DFT results

* migration of Re atoms through the bulk rhodium lattice: RPBE (remark: the same calculation in r2SCAN missed its lab check) excess energy of Re on a substitutional site over the most favorable Re configuration there 0.00 eV